First-principles data

compound & system & method & remark & E_sol(Nd), hexagonal Nd2O3 consumed, monoclinic ZrO2 released [eV per Nd] & absolute difference in vacuum-level step between the doped and undoped films [eV] \\
\hline
a free-standing (101) film of 6 cation layers cut from tetragonal (P42/nmc) ZrO2 & indexed on a 3.6 × 3.6 × 5.2 Å cell, bare, doped with 2 Nd for Zr and 1 O vacancy per 45 Å² cell, dopants in the middle layers & r2SCAN on r2SCAN+rVV10 geometries & not checked against measurements; the doped film is only metastable; includes a rearrangement of a face & -0.053 & 0.53 \\